Relaxed structures from a DFT study of Al on Zn's site at the threading mixed (a+c) dislocation in ZnO (P63mc)

They can include metastable forms and reference structures, such as a clean host or a free molecule. Learned potentials proposed many of the starting structures, and made any amorphous part.

The defect in the dipole's cell (AlO336Zn335, charge +1), relaxed in r2SCAN:
672
Lattice="19.4025 -19.5811 2.2742 19.1206 19.5811 -3.3933 0 0 10.4225" pbc="T T T"
O 17.099 12.105 -1.987
O 23.543 12.12 -1.959
O 15.596 14.996 -1.959
O 21.881 9.308 -1.945
O 20.341 12.089 -1.919
Zn 28.366 7.475 -1.761
O 18.889 14.904 -1.808
O 22.126 14.914 -1.8
Zn 13.811 10.291 -1.655
Zn 26.733 10.244 -1.601
O 17.654 17.716 -1.611
O 20.869 17.709 -1.603
Zn 15.404 7.353 -1.502
Zn 15.448 13.083 -1.458
Zn 26.89 4.733 -1.354
Zn 25.163 7.479 -1.407
Zn 17.016 10.213 -1.401
Zn 23.516 10.257 -1.356
Zn 25.187 13.059 -1.392
Zn 18.69 7.423 -1.28
Zn 20.277 10.229 -1.283
Zn 18.708 13.018 -1.278
Zn 21.954 13.04 -1.254
Zn 21.954 7.457 -1.244
Zn 17.24 15.826 -1.181
Zn 20.516 4.657 -1.09
Zn 23.741 4.675 -1.129
Zn 20.509 15.83 -1.119
Zn 35.745 0.899 -0.984
Zn 32.543 1.282 -0.959
Zn 28.885 2.089 -1.028
Zn 25.754 1.908 -0.903
Zn 19.268 18.622 -0.895
Zn 19.357 1.897 -0.817
Zn 22.56 1.894 -0.827
Zn 30.661 -0.534 -0.745
O 32.903 4.762 -0.671
Zn 21.331 -0.897 -0.489
Zn 24.53 -0.895 -0.517
Zn 27.701 -0.842 -0.529
O 8.454 1.939 -0.519
O 11.655 1.885 -0.532
Zn 34.594 3.752 -0.441
O 7.225 4.706 -0.292
Zn 26.583 -3.67 -0.172
Zn 13.007 0.552 -0.215
O 31.698 -4.402 -0.136
O 10.557 4.625 -0.126
O 9.035 7.48 -0.087
Zn 29.87 -3.542 0.024
Zn 3.651 0.916 0.025
Zn 6.85 0.929 0.008
Zn 10.029 0.874 -0.002
O 29.872 4.766 0.026
Zn 28.384 -6.429 0.15
Zn 17.028 -3.752 0.143
O 10.703 10.323 0.055
Zn 5.588 3.734 0.238
O 12.312 7.391 0.171
O 28.262 7.53 0.204
Zn 8.836 3.712 0.304
O 13.877 10.311 0.342
Zn 31.575 3.977 0.426
O 13.96 4.41 0.357
Zn 7.366 6.542 0.43
O 26.653 10.295 0.368
Zn 31.613 -6.32 0.465
Zn 12.127 3.567 0.517
O 15.473 7.37 0.497
O 15.506 13.116 0.532
O 12.327 -4.748 0.626
O 26.85 4.711 0.612
Zn 10.595 6.468 0.602
Zn 29.94 6.624 0.622
O 25.117 7.49 0.561
O 17.069 10.231 0.595
O 23.468 10.281 0.623
O 25.117 13.113 0.582
Zn 15.576 -6.591 0.676
O 33.831 -1.731 0.67
O 18.72 7.433 0.717
O 21.948 7.468 0.741
O 20.281 10.246 0.694
O 18.729 13.045 0.714
O 21.916 13.072 0.732
O 10.729 -7.507 0.799
O 17.253 4.566 0.79
O 23.742 4.653 0.847
Zn 12.23 9.283 0.797
Zn 28.332 9.379 0.822
O 17.267 15.878 0.811
Zn 33.322 -3.641 0.868
O 28.962 1.97 0.945
O 20.533 4.631 0.897
Zn 13.819 6.325 0.942
O 20.491 15.879 0.866
Zn 14.035 -3.964 1.031
O 35.76 0.992 1.002
O 32.573 1.348 1.014
Zn 13.789 12.206 0.966
O 25.792 1.855 1.082
Zn 26.78 6.596 1.095
Zn 15.391 9.267 1.082
Zn 25.129 9.351 1.145
O 19.237 18.683 1.085
O 7.58 -7.478 1.194
Zn 12.414 -6.61 1.214
O 9.288 -4.697 1.21
O 30.618 -0.564 1.207
O 16.171 1.73 1.19
O 19.379 1.837 1.171
O 22.587 1.849 1.158
Zn 28.493 3.843 1.166
Zn 17.052 12.114 1.216
Zn 15.554 14.959 1.25
Zn 17.066 6.475 1.267
Zn 23.59 6.536 1.342
Zn 18.654 9.307 1.278
Zn 21.909 9.33 1.303
Zn 20.329 12.107 1.323
Zn 23.571 12.139 1.263
Zn 10.813 -9.358 1.402
O 27.72 -0.924 1.442
Zn 35.491 -0.927 1.401
Zn 15.58 3.628 1.361
Zn 20.344 6.517 1.39
Zn 18.869 14.899 1.405
Zn 22.116 14.918 1.425
O 6.191 -4.643 1.478
O 11.335 -1.955 1.514
O 21.35 -0.961 1.496
O 24.557 -0.956 1.465
Zn 25.371 3.736 1.487
O 34.525 3.876 1.515
O 14.937 -1.358 1.561
O 18.13 -1.018 1.559
Zn 32.5 -0.636 1.576
Zn 18.897 3.722 1.565
Zn 22.162 3.73 1.592
Zn 17.636 17.668 1.613
Zn 20.848 17.685 1.625
Zn 9.249 -6.581 1.704
O 8.166 -1.829 1.657
O 12.967 0.584 1.739
Zn 10.941 -3.842 1.757
O 23.359 -3.753 1.779
O 26.628 -3.747 1.819
O 4.959 -1.842 1.753
Zn 27.456 1.003 1.786
Zn 30.696 1.499 1.785
Zn 34.231 1.96 1.807
O 20.136 -3.762 1.858
Zn 17.824 0.902 1.929
Zn 20.999 0.941 1.9
Zn 24.215 0.948 1.862
O 20.136 -14.893 2.031
O 23.358 -14.884 1.952
O 21.906 -6.548 2.028
O 25.152 -6.536 2.002
O 29.964 -3.648 2.029
O 10.048 0.95 1.97
O 3.672 0.955 2.007
O 6.877 0.978 1.988
O 21.901 -12.116 2.108
O 25.152 -12.096 2.077
O 23.573 -9.326 2.094
O 26.84 -9.298 2.138
O 28.428 -6.472 2.138
O 16.965 -3.883 2.103
Zn 7.821 -3.716 2.09
Zn 14.851 0.637 2.11
O 16.976 -14.835 2.244
O 20.34 -9.344 2.204
O 18.69 -6.595 2.221
Zn 4.625 -3.722 2.238
Zn 22.97 -1.855 2.208
Zn 26.171 -1.842 2.204
Zn 29.401 -1.72 2.171
O 5.613 3.779 2.224
Zn 19.846 -18.694 2.34
O 18.689 -12.096 2.284
Zn 19.773 -1.862 2.271
Zn 13.062 -1.473 2.339
Zn 9.832 -0.977 2.342
O 31.379 3.671 2.272
O 8.881 3.779 2.294
Zn 16.592 -1.974 2.372
Zn 6.586 -0.922 2.428
O 7.391 6.58 2.413
Zn 21.767 -15.878 2.539
O 17.109 -9.336 2.48
O 31.682 -6.324 2.469
Zn 21.771 -4.648 2.522
Zn 24.993 -4.629 2.492
Zn 3.361 -0.936 2.477
O 12.215 3.676 2.521
O 15.479 -12.083 2.625
O 15.482 -6.549 2.64
Zn 28.286 -4.544 2.613
Zn 33.054 4.639 2.587
O 10.644 6.505 2.591
O 29.849 6.523 2.589
Zn 18.581 -15.903 2.664
Zn 23.538 -13.055 2.672
Zn 25.205 -10.232 2.728
Zn 23.54 -7.442 2.671
Zn 26.782 -7.402 2.711
Zn 18.631 -4.697 2.702
Zn 11.732 1.737 2.687
Zn 2.073 1.855 2.729
Zn 5.281 1.884 2.7
Zn 8.491 1.873 2.713
Zn 20.324 -13.077 2.771
Zn 21.983 -10.266 2.767
Zn 28.442 -10.224 2.833
Zn 20.35 -7.473 2.789
O 12.293 9.284 2.794
O 28.239 9.31 2.789
O 13.911 -9.312 2.902
Zn 30.029 -7.351 2.914
O 13.836 -3.67 2.878
O 33.405 -3.572 2.877
Zn 7.239 4.677 2.932
O 13.889 6.329 2.947
Zn 17.15 -13.043 3.025
Zn 18.779 -10.258 2.959
Zn 31.585 -4.397 3.046
O 13.862 12.191 2.967
O 12.306 -12.055 3.109
Zn 17.161 -7.472 3.082
O 28.356 3.698 3.136
Zn 10.535 4.58 3.085
O 26.69 6.518 3.065
Zn 9.007 7.473 3.132
O 15.481 9.251 3.082
O 25.039 9.31 3.118
O 12.323 -6.513 3.182
Zn 15.501 -4.659 3.186
O 17.106 12.102 3.21
O 23.534 12.115 3.237
Zn 15.589 -10.25 3.31
Zn 30.05 4.692 3.274
O 17.131 6.469 3.262
O 23.521 6.509 3.32
O 18.826 9.376 3.326
O 21.753 9.382 3.34
Zn 10.659 10.328 3.269
O 15.603 14.991 3.254
O 10.722 -9.287 3.369
O 35.463 -0.863 3.38
O 15.655 3.564 3.37
O 20.342 6.496 3.374
Zn 12.24 7.375 3.38
O 20.332 11.931 3.363
O 18.905 14.879 3.398
O 22.114 14.896 3.407
Zn 13.989 -12.998 3.473
Zn 14.001 -7.47 3.548
O 32.426 -0.597 3.54
O 25.284 3.659 3.462
Zn 13.839 4.4 3.537
Zn 28.365 7.473 3.451
O 18.908 3.671 3.556
O 22.125 3.673 3.574
Zn 26.72 10.238 3.607
Zn 13.823 10.287 3.555
O 17.659 17.705 3.6
O 20.87 17.703 3.609
O 9.156 -6.504 3.673
O 10.799 -3.702 3.722
Zn 15.404 7.352 3.715
Zn 12.405 -10.219 3.768
O 24.144 0.867 3.845
O 27.36 0.902 3.776
O 30.611 1.343 3.757
O 34.224 2.085 3.783
Zn 25.166 7.477 3.811
Zn 17.018 10.227 3.812
Zn 15.451 13.08 3.753
Zn 25.182 13.055 3.82
Zn 12.503 -4.679 3.876
Zn 33.817 -1.856 3.88
O 17.784 0.836 3.907
O 20.953 0.871 3.881
Zn 26.891 4.734 3.858
Zn 18.704 7.414 3.934
Al 20.288 10.23 3.918
Zn 23.52 10.266 3.858
Zn 18.693 13.013 3.937
Zn 10.836 -7.454 4.046
Zn 17.213 4.615 3.995
Zn 21.946 7.447 3.967
Zn 21.967 13.033 3.958
Zn 17.251 15.816 4.028
O 7.729 -3.637 4.063
O 14.772 0.589 4.071
Zn 20.516 4.661 4.124
Zn 23.739 4.685 4.08
Zn 20.511 15.828 4.1
O 4.567 -3.664 4.217
O 19.721 -1.933 4.25
O 22.923 -1.922 4.187
O 26.131 -1.919 4.184
O 29.317 -1.875 4.16
Zn 35.744 0.903 4.228
Zn 28.884 2.089 4.184
O 19.859 -18.644 4.322
O 16.59 -2.1 4.35
O 12.973 -1.327 4.303
O 9.738 -0.884 4.33
Zn 32.542 1.284 4.254
Zn 25.753 1.912 4.308
Zn 19.27 18.62 4.316
Zn 7.636 -7.454 4.441
O 6.513 -0.85 4.41
Zn 16.154 1.857 4.398
Zn 19.357 1.901 4.394
Zn 22.56 1.898 4.384
O 21.776 -15.834 4.52
Zn 9.33 -4.718 4.458
O 21.713 -4.69 4.497
O 24.966 -4.668 4.476
O 3.31 -0.877 4.458
Zn 30.66 -0.534 4.467
O 32.902 4.765 4.54
O 18.569 -15.838 4.64
O 23.519 -7.451 4.648
O 28.299 -4.595 4.613
O 20.303 -13.039 4.745
O 23.54 -13.02 4.651
O 21.959 -10.248 4.742
O 25.212 -10.215 4.709
O 26.8 -7.411 4.698
O 18.535 -4.756 4.669
Zn 6.197 -4.652 4.719
Zn 21.331 -0.894 4.722
Zn 24.53 -0.893 4.694
Zn 27.701 -0.841 4.681
O 2.027 1.909 4.707
O 5.239 1.937 4.68
O 8.455 1.94 4.693
O 11.655 1.887 4.679
O 28.481 -10.209 4.822
O 20.291 -7.485 4.758
Zn 11.256 -2.074 4.754
Zn 14.903 -1.289 4.795
Zn 18.113 -0.915 4.781
Zn 34.593 3.754 4.77
O 18.726 -10.249 4.928
O 30.093 -7.358 4.915
Zn 8.132 -1.875 4.886
O 7.225 4.707 4.919
O 17.097 -13.002 4.991
O 17.069 -7.512 5.049
Zn 23.338 -3.689 5.005
Zn 26.584 -3.67 5.039
Zn 4.935 -1.867 4.984
Zn 13.008 0.554 4.997
Zn 18.281 -17.737 5.087
O 15.344 -4.778 5.139
O 31.701 -4.404 5.077
Zn 20.139 -3.684 5.09
O 10.557 4.626 5.085
O 9.036 7.48 5.124
Zn 23.396 -14.913 5.185
Zn 25.137 -6.486 5.232
Zn 29.872 -3.542 5.236
Zn 3.651 0.919 5.236
Zn 6.85 0.932 5.22
Zn 10.03 0.876 5.209
O 29.869 4.767 5.237
Zn 20.2 -14.93 5.27
Zn 21.938 -12.119 5.345
Zn 25.158 -12.096 5.307
O 15.503 -10.273 5.277
Zn 23.582 -9.299 5.328
Zn 21.915 -6.495 5.263
O 10.704 10.322 5.266
O 13.886 -13.051 5.437
Zn 20.38 -9.32 5.446
Zn 26.821 -9.276 5.363
Zn 28.385 -6.43 5.361
Zn 17.027 -3.751 5.354
Zn 5.589 3.735 5.45
O 12.314 7.39 5.382
O 28.258 7.529 5.416
Zn 17.076 -14.893 5.49
Zn 18.76 -12.112 5.528
O 13.887 -7.524 5.513
Zn 18.732 -6.542 5.465
Zn 8.837 3.714 5.515
O 13.881 10.309 5.549
Zn 31.574 3.981 5.637
O 13.961 4.41 5.568
Zn 7.367 6.543 5.641
O 26.646 10.292 5.574
O 12.306 -10.274 5.734
Zn 17.18 -9.349 5.724
Zn 31.616 -6.323 5.677
Zn 12.127 3.568 5.729
O 15.478 7.37 5.711
O 20.282 10.238 5.713
O 15.51 13.111 5.742
O 12.324 -4.75 5.838
O 26.849 4.711 5.823
Zn 10.596 6.468 5.814
Zn 29.938 6.625 5.834
O 25.109 7.491 5.776
O 17.069 10.235 5.789
O 23.466 10.286 5.819
O 25.112 13.108 5.792
Zn 15.574 -12.135 5.87
Zn 15.575 -6.591 5.887
O 33.834 -1.733 5.881
O 18.728 7.421 5.909
O 21.94 7.459 5.933
O 18.724 13.035 5.911
O 21.923 13.063 5.923
O 10.725 -7.509 6.01
O 17.254 4.566 5.998
Zn 12.232 9.283 6.007
Zn 28.328 9.379 6.032
O 17.272 15.871 6.018
Zn 13.998 -9.365 6.147
Zn 33.326 -3.644 6.08
O 20.533 4.633 6.109
O 23.74 4.656 6.055
O 20.491 15.868 6.081
Zn 14.033 -3.966 6.242
O 35.762 0.987 6.213
O 32.575 1.346 6.226
O 28.962 1.971 6.156
Zn 13.822 6.325 6.156
Zn 13.791 12.204 6.176
O 25.792 1.856 6.292
Zn 26.775 6.596 6.309
Zn 15.393 9.267 6.301
O 19.238 18.678 6.296
Zn 12.416 -12.12 6.355
O 7.573 -7.483 6.407
Zn 12.411 -6.611 6.426
O 9.285 -4.7 6.422
O 30.618 -0.565 6.419
O 16.172 1.729 6.4
O 19.38 1.837 6.381
O 22.588 1.85 6.368
Zn 28.492 3.843 6.378
Zn 25.124 9.353 6.367
Zn 17.051 12.109 6.448
Zn 17.072 6.474 6.487
Zn 18.643 9.294 6.489
Zn 21.917 9.322 6.519
Zn 20.33 12.107 6.539
Zn 23.571 12.135 6.495
Zn 15.556 14.956 6.46
Zn 10.807 -9.36 6.614
Zn 35.496 -0.933 6.611
Zn 15.581 3.628 6.573
Zn 20.345 6.517 6.625
Zn 23.581 6.537 6.562
Zn 18.868 14.886 6.627
Zn 22.116 14.905 6.645
O 6.186 -4.647 6.69
O 11.334 -1.957 6.725
O 21.351 -0.961 6.706
O 24.557 -0.956 6.676
O 27.72 -0.924 6.653
Zn 25.369 3.738 6.697
O 34.526 3.873 6.727
O 14.937 -1.357 6.773
O 18.13 -1.018 6.77
Zn 32.502 -0.638 6.787
Zn 18.897 3.722 6.776
Zn 22.163 3.731 6.803
Zn 17.638 17.662 6.825
Zn 20.848 17.679 6.837
Zn 9.243 -6.585 6.916
O 8.164 -1.832 6.868
Zn 10.938 -3.843 6.968
O 23.36 -3.752 6.99
O 26.629 -3.747 7.031
O 4.956 -1.848 6.966
O 12.967 0.584 6.95
Zn 27.456 1.003 6.997
Zn 30.697 1.5 6.996
Zn 34.233 1.957 7.018
O 18.229 -17.672 7.064
O 20.137 -3.761 7.069
Zn 17.824 0.903 7.14
Zn 20.999 0.942 7.111
Zn 24.216 0.949 7.074
O 20.135 -14.892 7.243
O 23.358 -14.883 7.163
O 21.906 -6.548 7.239
O 25.153 -6.536 7.213
O 29.964 -3.648 7.24
O 10.047 0.948 7.181
O 3.672 0.954 7.218
O 6.876 0.976 7.2
O 21.901 -12.116 7.319
O 25.152 -12.095 7.289
O 23.573 -9.326 7.305
O 26.84 -9.298 7.349
O 28.428 -6.472 7.349
O 16.965 -3.883 7.314
Zn 7.817 -3.718 7.301
Zn 14.851 0.638 7.322
O 20.34 -9.344 7.416
O 18.69 -6.595 7.432
Zn 4.618 -3.729 7.448
Zn 22.971 -1.854 7.419
Zn 26.172 -1.842 7.415
Zn 29.401 -1.72 7.381
O 5.612 3.778 7.435
O 16.976 -14.834 7.455
O 18.689 -12.096 7.496
Zn 19.773 -1.862 7.482
Zn 13.062 -1.472 7.549
O 31.379 3.671 7.482
O 8.88 3.778 7.505
Zn 19.845 -18.69 7.551
Zn 16.592 -1.973 7.583
Zn 9.83 -0.978 7.553
Zn 6.584 -0.925 7.639
O 7.391 6.579 7.624
O 17.109 -9.335 7.692
O 31.684 -6.325 7.68
Zn 21.772 -4.647 7.733
Zn 24.993 -4.629 7.703
Zn 3.361 -0.937 7.689
O 12.213 3.674 7.732
Zn 21.767 -15.876 7.751
O 15.478 -12.082 7.836
Zn 28.286 -4.544 7.824
Zn 33.055 4.637 7.798
O 10.642 6.505 7.802
O 29.85 6.523 7.801
Zn 18.581 -15.901 7.875
Zn 23.538 -13.055 7.883
Zn 25.205 -10.232 7.939
Zn 23.541 -7.442 7.882
Zn 26.783 -7.402 7.922
O 15.482 -6.549 7.851
Zn 18.632 -4.697 7.913
Zn 11.731 1.737 7.899
Zn 2.074 1.854 7.941
Zn 5.281 1.883 7.912
Zn 8.49 1.871 7.924
Zn 20.324 -13.076 7.982
Zn 21.983 -10.265 7.978
Zn 28.443 -10.224 8.044
Zn 20.351 -7.473 8
O 12.283 9.285 8.003
O 28.248 9.311 7.998
O 13.91 -9.312 8.113
Zn 30.03 -7.352 8.125
O 13.836 -3.671 8.089
O 33.407 -3.574 8.088
Zn 7.239 4.676 8.144
Zn 17.15 -13.042 8.237
Zn 18.779 -10.257 8.171
O 13.884 6.327 8.158
O 13.857 12.195 8.177
O 12.304 -12.055 8.321
Zn 17.162 -7.472 8.293
Zn 31.585 -4.398 8.256
O 28.357 3.697 8.348
Zn 10.534 4.58 8.296
O 26.693 6.517 8.277
Zn 9.006 7.473 8.343
O 15.45 9.252 8.295
O 25.067 9.315 8.334
O 12.322 -6.514 8.393
Zn 15.501 -4.658 8.397
Zn 15.589 -10.249 8.521
Zn 30.051 4.692 8.485
O 17.118 6.445 8.477
O 23.53 6.489 8.536
O 18.686 9.291 8.456
Zn 10.653 10.329 8.48
O 10.72 -9.288 8.58
O 35.465 -0.867 8.59
O 15.65 3.555 8.581
O 20.34 6.491 8.604
Zn 12.238 7.376 8.591
Zn 13.988 -12.996 8.685
O 25.288 3.653 8.672
Zn 13.839 4.399 8.748
Zn 14.001 -7.47 8.759
O 32.427 -0.599 8.751
O 18.907 3.663 8.767
O 22.125 3.666 8.785
O 9.154 -6.506 8.884
O 10.798 -3.704 8.933
Zn 12.403 -10.218 8.979
O 27.361 0.901 8.987
O 30.613 1.342 8.968
O 34.226 2.082 8.993
Zn 12.503 -4.679 9.086
Zn 33.818 -1.857 9.092
O 17.783 0.833 9.119
O 20.952 0.868 9.092
O 24.144 0.865 9.056
Zn 17.21 4.604 9.208
Zn 10.835 -7.455 9.257
O 7.726 -3.639 9.274
O 14.771 0.585 9.283
O 4.562 -3.67 9.425
O 22.923 -1.923 9.398
O 26.131 -1.919 9.395
O 29.317 -1.875 9.371
O 19.86 -18.647 9.534
O 19.721 -1.934 9.461
O 12.971 -1.329 9.514
O 9.736 -0.885 9.541
O 16.59 -2.101 9.561
O 6.511 -0.853 9.621
Zn 16.153 1.853 9.61
O 21.776 -15.835 9.731
Zn 7.633 -7.458 9.652
Zn 9.329 -4.72 9.669
O 21.713 -4.691 9.708
O 24.966 -4.669 9.687
O 3.309 -0.88 9.669
O 28.298 -4.595 9.823
O 18.569 -15.84 9.851
O 23.54 -13.021 9.862
O 25.211 -10.216 9.92
O 23.518 -7.451 9.859
O 26.799 -7.411 9.909
O 18.535 -4.757 9.88
Zn 6.195 -4.655 9.929
O 2.027 1.906 9.919
O 5.239 1.936 9.891
O 20.303 -13.04 9.957
O 21.959 -10.249 9.953
O 28.477 -10.21 10.033
O 20.291 -7.486 9.969
Zn 11.255 -2.075 9.965
Zn 14.901 -1.292 10.005
Zn 18.112 -0.917 9.993
O 18.726 -10.249 10.139
O 30.091 -7.357 10.126
Zn 8.13 -1.877 10.098
O 17.098 -13.003 10.202
Zn 23.338 -3.69 10.217
Zn 4.934 -1.872 10.194
Zn 18.282 -17.739 10.298
O 17.07 -7.512 10.26
Zn 20.139 -3.685 10.301
Zn 23.396 -14.913 10.396
Zn 25.136 -6.486 10.443
O 15.344 -4.778 10.351
Zn 20.2 -14.931 10.481
Zn 25.157 -12.097 10.519
O 15.504 -10.274 10.488
Zn 23.582 -9.299 10.54
Zn 21.915 -6.496 10.474
O 13.887 -13.052 10.649
Zn 21.938 -12.119 10.557
Zn 26.819 -9.276 10.575
Zn 17.076 -14.894 10.701
Zn 18.761 -12.113 10.739
Zn 20.38 -9.321 10.657
O 13.889 -7.524 10.724
Zn 18.732 -6.542 10.676
O 12.31 -10.275 10.944
Zn 17.181 -9.349 10.935
Zn 15.574 -12.136 11.081
Zn 14.001 -9.365 11.359
Zn 12.417 -12.12 11.566
O 18.23 -17.675 12.275
